DFT results

At the r²SCAN+SOC level, Zr6FeAg2 (space group P-62m, no. 189) shows an anisotropy constant K of -0.030 MJ/m³ and an E_MAE of -0.034 meV per magnetic atom.
According to r²SCAN+SOC, Ti5Fe4Cu (space group P4/mmm, no. 123) has an anisotropy constant K of -0.036 MJ/m³ and an E_MAE of -0.0074 meV per magnetic atom.
According to r²SCAN+SOC, Gd2Zr2O7 (space group C2/m) has an anisotropy constant K of 0.16 MJ/m³ and an E_MAE of 0.091 meV per magnetic atom.
According to r²SCAN+SOC, Y4Co2Zn3 (space group P2/m) has an anisotropy constant K of 0.093 MJ/m³ and an E_MAE of 0.054 meV per magnetic atom.
At the r²SCAN+SOC level, Sr4Y2Cu4Fe2O15 (space group Fmmm, no. 69) shows an anisotropy constant K of 0.31 MJ/m³ and an E_MAE of 0.11 meV per magnetic atom.
At the r²SCAN+SOC level, VFeNi2 (space group P4/mmm, no. 123) shows an anisotropy constant K of -0.33 MJ/m³ and an E_MAE of -0.047 meV per magnetic atom.
According to r²SCAN+SOC, CrFeB2 (space group Pmc2_1, no. 26) has an anisotropy constant K of 0.20 MJ/m³, an E_MAE of 0.021 meV per magnetic atom, an anisotropy field B_a of 0.41 T, a magnetic hardness parameter √(K/(μ₀M_s²)) of 0.40 and a BH_max limit of 273 kJ/m³.
According to r²SCAN+SOC, Ti6MoFe5 (space group Cmmm) has an anisotropy constant K of 0.027 MJ/m³ and an E_MAE of 0.0056 meV per magnetic atom.
According to r²SCAN+SOC, CoPd6Au (space group P4/mmm, no. 123) has an anisotropy constant K of 1.47 MJ/m³, an E_MAE of 1.1 meV per magnetic atom, an anisotropy field B_a of 9.6 T, a magnetic hardness parameter √(K/(μ₀M_s²)) of 3.53 and a BH_max limit of 29 kJ/m³.
According to r²SCAN+SOC, Ti4CoGa3 (space group Pmm2, no. 25) has an anisotropy constant K of 0.057 MJ/m³ and an E_MAE of 0.044 meV per magnetic atom.
At the r²SCAN+SOC level, CaCu5-type ThNi5 shows an anisotropy constant K of -0.13 MJ/m³ and an E_MAE of -0.013 meV per magnetic atom.
According to r²SCAN+SOC, CrZn2Al (space group P4/mmm, no. 123) has an anisotropy constant K of -0.12 MJ/m³ and an E_MAE of -0.042 meV per magnetic atom.
According to r²SCAN+SOC, diiron silicide (Fe2Si) (space group P4/mmm, no. 123) has an anisotropy constant K of -0.56 MJ/m³ and an E_MAE of -0.074 meV per magnetic atom.
At the r²SCAN+SOC level, FeGa (space group R-3m, no. 166) shows an anisotropy constant K of 0.12 MJ/m³, an E_MAE of 0.020 meV per magnetic atom, an anisotropy field B_a of 0.28 T, a magnetic hardness parameter √(K/(μ₀M_s²)) of 0.37 and a BH_max limit of 171 kJ/m³.
According to r²SCAN+SOC, Zr5Mn (space group P4/mmm, no. 123) has an anisotropy constant K of 0.60 MJ/m³, an E_MAE of 0.49 meV per magnetic atom, an anisotropy field B_a of 5.1 T, a magnetic hardness parameter √(K/(μ₀M_s²)) of 2.93 and a BH_max limit of 17 kJ/m³.
According to r²SCAN+SOC, Zr2MnAg (space group P4/mmm) has an anisotropy constant K of 0.11 MJ/m³, an E_MAE of 0.054 meV per magnetic atom, an anisotropy field B_a of 0.93 T, a magnetic hardness parameter √(K/(μ₀M_s²)) of 1.24 and a BH_max limit of 18 kJ/m³.
At the r²SCAN+SOC level, V2CrFe (space group P4/mmm) shows an anisotropy constant K of 0.072 MJ/m³ and an E_MAE of 0.0057 meV per magnetic atom.
At the r²SCAN+SOC level, BaCoAuP (space group P4/nmm, no. 129) shows an anisotropy constant K of -0.095 MJ/m³ and an E_MAE of -0.051 meV per magnetic atom.
According to r²SCAN+SOC, CuAu-I-type MnPd has an anisotropy constant K of -0.29 MJ/m³ and an E_MAE of -0.053 meV per magnetic atom.
At the r²SCAN+SOC level, MnPt9Sb2 (space group P4/mmm, no. 123) shows an anisotropy constant K of 0.22 MJ/m³ and an E_MAE of 0.27 meV per magnetic atom.
According to r²SCAN+SOC, Li3CrH2O2 (space group Cmmm) has an anisotropy constant K of 0.060 MJ/m³ and an E_MAE of 0.024 meV per magnetic atom.
According to r²SCAN+SOC, Fe8Co2Rh (space group C2/m, no. 12) has an anisotropy constant K of 0.019 MJ/m³ and an E_MAE of 0.0015 meV per magnetic atom.
At the r²SCAN+SOC level, V2MnFe (space group P4/mmm, no. 123) shows an anisotropy constant K of 0.039 MJ/m³.
At the r²SCAN+SOC level, Cr3RuRh2 (space group P4/mmm, no. 123) shows an anisotropy constant K of -0.13 MJ/m³ and an E_MAE of -0.021 meV per magnetic atom.
At the r²SCAN+SOC level, HfFeGa5 (space group P4/mmm) shows an anisotropy constant K of -0.78 MJ/m³ and an E_MAE of -0.55 meV per magnetic atom.
According to r²SCAN+SOC, BaAg2CrSe4 (space group I222, no. 23) has an anisotropy constant K of 0.13 MJ/m³ and an E_MAE of 0.17 meV per magnetic atom.
According to r²SCAN+SOC, CoPd6Ag (space group P4/mmm) has an anisotropy constant K of 0.21 MJ/m³ and an E_MAE of 0.16 meV per magnetic atom.
At the r²SCAN+SOC level, Ti4CoIr3 (space group I4/mmm) shows an anisotropy constant K of 0.028 MJ/m³ and an E_MAE of 0.020 meV per magnetic atom.
According to r²SCAN+SOC, TiVFeRu (space group P4mm, no. 99) has an anisotropy constant K of -0.050 MJ/m³ and an E_MAE of -0.0083 meV per magnetic atom.
According to r²SCAN+SOC, Fe4Ni5Pd2 (space group C2/m, no. 12) has an anisotropy constant K of 0.36 MJ/m³, an E_MAE of 0.033 meV per magnetic atom, an anisotropy field B_a of 0.64 T, a magnetic hardness parameter √(K/(μ₀M_s²)) of 0.47 and a BH_max limit of 406 kJ/m³.
According to r²SCAN+SOC, TaCo3Ga2 (space group P4/mmm, no. 123) has an anisotropy constant K of 0.36 MJ/m³ and an E_MAE of 0.056 meV per magnetic atom.
According to r²SCAN+SOC, La2Co3Ru (space group Cm) has an anisotropy constant K of 0.27 MJ/m³ and an E_MAE of 0.060 meV per magnetic atom.